{"formula": "the fourth intermediate in the aqueous cleavage of the Ge-N bond of Ge(OH)3-NH2 (a cluster model of the oxidised surface of a nitride of Ge) by H2O2 (keeping its O-O bond)", "case": "3 further explicit waters, etchant at 1 mol/L, associative path; at this point: adduct", "xc": "B3LYP-D4/C-PCM", "interatomic distance r(Ge-N) for the bond to the departing group [angstrom]": 2.048}
{"formula": "monoclinic HfO2", "sg": "P21/c", "case": "Ru interstitial, charge +1, spin 1/2, about Ci symmetry, nucleus: Hf with 7 O at 2.04 to 2.24 Å, 7.03 Å from the atom with the most spin, mean of 2 alike", "xc": "DD-PBE0 on HSE06 geometries", "remark": "hardly checked against measurements for such a metal; the isotropic part lacks core polarization", "isotropic component of the ¹⁷⁷Hf hyperfine tensor [MHz]": 1.41, "axial hyperfine constant b of hafnium-177 with A∥ = a + 2b [MHz]": 0.06}
{"formula": "a-SiO2 with an OH site density of 4.1 sites/nm²", "case": "reaction O-H* + Ru(EtCp)(dmpd) → O-Ru(EtCp)* + Hdmpd (Ru(EtCp)(dmpd) = (2,4-dimethylpentadienyl)(ethylcyclopentadienyl)ruthenium) at a full inhibitor layer of acetic acid (bound by AcOH + OH* → C2H3O2* + H2O; 3.4 per nm²), 1.45 nm² cell, gas at 10 Pa", "xc": "transition-state theory on rev-vdW-DF2//r2SCAN+rVV10", "remark": "not checked against measurements; from a constrained structure, not a true saddle; one patch of a glass that a learned potential made; the slab has a lower form; with estimated vibrations", "log10(k_rev/s⁻¹) at 250 °C": 11.9, "log10 of the probability of reaction per gas-surface collision at 250 °C": -16.3}
{"formula": "Ag", "sg": "Fm-3m", "case": "Cr on a lattice site", "xc": "PBEsol + defect scattering theory", "remark": "the functionals differ widely", "Δρ0/c in the dilute limit [μΩ cm per at.%]": 2.06}
{"formula": "clean silicon (100) surface with p(2×2) ordering of buckled dimers", "case": "reaction PH3 → PH2* + H*, 1.18 nm² cell, gas at 10 Pa", "xc": "transition-state theory on r2SCAN+rVV10", "remark": "this method missed its lab check on sticking probabilities; a lower path may exist", "kB T² d ln k/dT for the reaction from the adsorbed state at 250 °C [eV]": 0.32, "log10(A / s⁻¹) for the reaction from the adsorbed state at 250 °C": 12.4, "base-10 logarithm of the unimolecular rate constant from the adsorbed state in s⁻¹ at 250 °C": 9.3, "log10(k_rev/s⁻¹) at 250 °C": -0.2, "log10 of the forward rate per site in s⁻¹ at 250 °C, ignoring the reverse reaction": 4.6}
{"formula": "Y,Si-codoped m-HfO2 (P21/c), 6.25% Y and 3.12% Si per cation site, compensating V_O on 1.56% of O sites", "case": "stress-free, one quasi-random Hf29Y2SiO63 cell", "xc": "HSE06 on r2SCAN+rVV10 geometries", "remark": "not checked against measurements", "energy difference from the polar Pca2_1 phase, E − E(Pca2_1) [meV per formula unit]": -59.0}
{"formula": "reaction MoH(Cp)* → Mo(Cp)* + H* on Si-terminated Mo3Si(110)", "xc": "r2SCAN+rVV10//rev-vdW-DF2", "remark": "this method puts whole depositions too far uphill", "reaction energy E_rxn, non-interacting separate adsorbates [eV]": 0.14}
{"formula": "As in place of one Ti atom 2.2 Å below the TiN(100) surface", "xc": "RPBE on rescaled rev-vdW-DF2 geometries", "remark": "the same calculation in rev-vdW-DF2 missed its lab check on pure metals", "substitution energy of As for Ti (As referenced to gas-phase AsH3 minus 3/2 H2, Ti to solid Ti) [eV]": 6.21, "segregation energy E_seg with respect to the same type of site at a depth of 4.2 Å (negative if this site is favoured) [eV]": 0.03}
{"formula": "the gas-phase reaction Cu4Cl4 → 4 CuCl", "xc": "ωB97M-V//PBE0-D3(BJ) in PySCF", "remark": "not checked against measurements", "Δ_dissH(298 K) [kJ mol⁻¹]": 709.0}
{"formula": "reaction of HBr with GaCl2(H2O)–SbH2 (model compound for GaSb) that cleaves the Ga–Sb linkage in aqueous solution", "case": "3 further explicit waters, etchant at 1 mol/L, its parts already together, a path on which the metal first binds the new group", "xc": "ωB97M-V/SMD//B3LYP-D4", "remark": "this method missed its lab check; a structure keeps a stray imaginary mode; includes the metal's uptake of water; the metal may hold too few waters", "ΔG(separated reactants → reactant complex) at 25 °C [kJ mol⁻¹]": 10.2}
{"formula": "reaction Rh(EtCp)(chd)* + O* → Rh(cyclo[CH2CHCHCHCHCH])(EtCp)* + OH* on Rh(211)", "case": "chd: 1,3-cyclohexadiene", "xc": "RPBE//rev-vdW-DF2", "remark": "the barrier may be too low, as DFT didn't follow the whole path; a much lower path may exist", "barrier height from the separately adsorbed reactants [eV]": 1.43}
{"formula": "H-covered W(110) at a coverage of 14.2 H atoms/nm², starting from the clean surface", "case": "removal of one surface atom as W(g), 0.85 nm² cell", "xc": "r2SCAN+rVV10", "remark": "not checked against measurements; an upper bound", "lowest removal energy found among the sites, with any ligands supplied by the surface [eV]": 9.80}
{"formula": "dissociative (e, 2e) ionisation of an isolated Ga(allyl) molecule into allyl⁺ and atomic gallium", "xc": "PBE0-D3(BJ)//ωB97X-D3(BJ)", "remark": "not checked against measurements", "thermochemical onset at 0 K [eV]": 10.42}
{"formula": "low-density amorphous InGaZnO4 (4.75 g/cm³)", "case": "O atom (bonded to 4 Zn; 2.76 Å from the defect) at an O vacancy holding two H (charge +2; as one H on metal and a hydroxyl; the missing O was bonded to 2 In and 1 Zn; nearest metals In at 2.0 Å, Zn at 2.5 Å, Zn at 2.8 Å, Zn at 3.7 Å and Ga at 4.0 Å)", "xc": "r2SCAN meta-GGA", "remark": "not checked against measurements; a learned potential made the glass; includes a lasting rearrangement of the glass; without the cell's charged background, about 0.2 eV higher per unit of positive charge; with the core hole its sign may differ", "initial-state oxygen 1s core-electron binding energy minus its mean value in the film without defects [eV]": 0.45, "O 1s binding energy shift without final-state effects, relative to the same atom in the absence of the defect [eV]": 0.55}
{"formula": "amorphous In-Ga-Zn-O (In:Ga:Zn = 2:1:1)", "case": "Ga atom (bonded to 4 O; 3.65 Å from the defect) at an O vacancy holding one H (charge +1; as H on metal; the missing O was bonded to 3 In and 1 Ga; nearest metals In at 2.0 Å, Ga at 2.0 Å, In at 2.7 Å, In at 3.3 Å and Ga at 3.6 Å)", "xc": "HSE06 on r2SCAN geometries", "remark": "such values missed their lab check; a learned potential made the glass", "⁷¹Ga C_Q [MHz]": 18.9}
{"formula": "amorphous In-Ga-Zn oxide (In:Ga:Zn = 5:1:6)", "case": "O atom (bonded to 1 In and 3 Zn; 3.91 Å from the defect) at an O vacancy holding one H (charge +1; as H on metal; the missing O was bonded to 2 In and 2 Zn; nearest metals Zn at 2.2 Å, In at 2.2 Å, Zn at 2.6 Å, Zn at 2.6 Å and In at 2.7 Å)", "xc": "r2SCAN meta-GGA", "remark": "such values missed their lab check; a learned potential made the glass", "C_Q(¹⁷O) [MHz]": 2.71, "EFG asymmetry parameter η": 0.53}
{"formula": "AlN", "sg": "P63mc", "case": "C on Al's site at the inversion domain boundary of the type IDB* on (10-10), charge +1", "xc": "r2SCAN meta-GGA", "remark": "not checked against measurements", "segregation energy at the site closest to the fault plane (negative = bound) [eV]": -0.169, "segregation energy at the lowest-energy site near the fault (negative = bound) [eV]": -0.177}
{"formula": "NH3 adsorbed on hydroxylated wurtzite ZnO(10-10), with 3.0 terminal OH, 3.0 bridging OH and 3.0 H2O per nm²", "case": "coverage 0.75 per nm², intact", "xc": "r2SCAN+rVV10", "distortion energy of the surface on adsorption [eV]": 0.53, "E(adsorbate in adsorbed geometry) − E(relaxed free adsorbate) [eV]": 0.01, "interaction energy of the deformed adsorbate and surface [eV]": -1.11, "non-local van der Waals contribution to the adsorption energy [eV]": -0.12, "change in vibrational zero-point energy (ZPE) due to adsorption [eV]": 0.10, "highest normal-mode wavenumber of the adsorbate in the harmonic approximation [1/cm]": 3592}
{"formula": "tetragonal BaTiO3", "sg": "P4mm", "case": "Mo on Ba's site", "xc": "DD-RSH-CAM", "remark": "the perfect host is probably unstable at 0 K", "FWHM at 300 K of the luminescence from electron capture by a centre of charge +4 [eV]": 0.79}
{"formula": "complex of one oxygen vacancy and 2 fluorine atoms near the a-SiO2/a-InGaZnO4 interface", "case": "0.8 Å into the amorphous InGaZnO4 from interface 1", "xc": "HSE06 hybrid DFT", "remark": "one site in one model", "net spin moment of the cell at charge +2 [Bohr magnetons]": 0.00}
{"formula": "antipolar orthorhombic (Pbca) Hf0.5Zr0.5O2 with Al on 6.25% of the cation sites, Ge on 3.12% of the cation sites and compensating vacancies on 1.56% of the O sites", "case": "stress-free, one quasi-random Zr15Hf14Al2GeO63 cell", "xc": "DFT (PBEsol)", "remark": "not checked against measurements", "shortest pseudocubic lattice parameter [angstrom]": 4.991, "intermediate pseudocubic lattice constant [angstrom]": 5.025, "longest pseudocubic lattice parameter [angstrom]": 5.198}
{"formula": "the gas-phase reaction MoOCl4 + SiH4 → Mo(O)HCl3 + SiH3Cl", "xc": "PBE0-D3(BJ)", "remark": "not checked against measurements", "enthalpy of activation, ΔH‡, at T = 298 K for a single step, with separated reactants as the zero of enthalpy [kJ mol⁻¹]": 71.4, "entropic term ΔS‡ of the one-step barrier at 298 K and 1 bar, measured from separated reactants [J/(mol K)]": -136}
{"formula": "the reaction W(OH)* → WO* + H* on Si-terminated tetragonal WSi2(112)", "xc": "harmonic transition-state theory on rev-vdW-DF2", "remark": "this method missed its lab check on barriers; the barrier may be too low, as DFT didn't follow the whole path", "log10 k_fwd (s⁻¹) at 200 °C": 0.5, "log10 k_fwd (s⁻¹) at 300 °C": 2.6, "log10 k_fwd (s⁻¹) at 400 °C": 4.0, "log10 of the site-normalized backward rate constant in s⁻¹ at unit coverages, 300 °C": -1.3}
{"formula": "bare (100) face of copper", "case": "reaction SiMe3(NMe2) → SiMe3* + NMe2* (SiMe3(NMe2) = (dimethylamino)trimethylsilane), 1.01 nm² cell", "xc": "rev-vdW-DF2//r2SCAN+rVV10", "remark": "not checked against measurements", "reaction energy to the adsorbed products, relative to the separated reactants [eV]": -0.34}
{"formula": "3C-SiC", "sg": "F-43m", "case": "Pt on Si's site", "xc": "r2SCAN meta-GGA", "remark": "this charge state isn't settled", "nearest-neighbour Pt–C distance, charge state 0 [angstrom]": 2.05, "platinum displacement from the lattice site in the 0 charge state [angstrom]": 0.01}
{"formula": "polar orthorhombic (Pca21) ZrO2 with Sc on 6.25% of the cation sites and compensating vacancies on 1.56% of the O sites", "case": "(111) film at -1% biaxial strain, one quasi-random Zr30Sc2O63 cell, single domain, axis 1 the long one and 3 along the polarization as counted from fluorite", "xc": "DFT-LDA", "remark": "not checked against measurements", "C11 [GPa]": 406, "C22 [GPa]": 391, "C33 [GPa]": 381, "C23 [GPa]": 139, "C13 [GPa]": 140, "C12 [GPa]": 178}
{"formula": "rocksalt-structured AlN with substitutional Nd at a cation fraction of 8.33%", "case": "stress-free, one quasi-random Al44Nd4N48 cell", "xc": "r2SCAN meta-GGA", "remark": "not checked against measurements", "unit-cell parameter a [angstrom]": 4.201}
{"formula": "ZrO2 in the antipolar Pbca structure, dual-substituted on the cation sublattice with 6.25% Y and 6.25% Ta", "case": "clamped to the polar phase's (001) plane at 0% biaxial strain, in its own lowest orientation, one quasi-random Zr28Y2Ta2O64 cell", "xc": "HSE06 on r2SCAN+rVV10 geometries", "remark": "not checked against measurements", "energy relative to the polar orthorhombic Pca2_1 film [meV per formula unit]": -6.3}
{"formula": "gas-phase dissociation Co(NH2)(chd)⁺ → Co(NH2)⁺ + chd", "case": "chd: 1,3-cyclohexadiene", "xc": "ωB97M-V//ωB97X-D3(BJ)", "remark": "not checked against measurements; a ground state's spin is unsure", "E_diss at 0 K [eV]": 2.58}
{"formula": "gaseous BMeEt⁻", "case": "singlet, anion of: ethyl(methyl)boron", "xc": "ωB97X-D3(BJ)", "shortest centre–ligand B–C bond distance [angstrom]": 1.592, "maximum centre-to-ligand B–C distance [angstrom]": 1.600, "angle subtended at B by two C atoms [degrees]": 109}
{"formula": "gaseous OsMe⁺", "case": "quintet, cation of: methylosmium", "xc": "ωB97X-D3(BJ)", "Hirshfeld charge q(Os) [e]": 0.84, "net Hirshfeld charge on the Me ligand [e]": 0.16, "Hirshfeld spin population on the Os atom": 3.83, "Hirshfeld spin population of the methyl group": 0.17}
{"formula": "hexagonal La2O3", "case": "Ru incorporated on the La sublattice", "xc": "HSE06 hybrid DFT", "emission linewidth at 300 K for hole capture by the -1 charge state [eV]": 0.63}